| Compound | Space group | Theory | Screening wave vector [Å⁻¹] |
|---|---|---|---|
| BiSeBr | Pnma | a fit to the RPA's screening (on r2SCAN's bands) | 1.18 |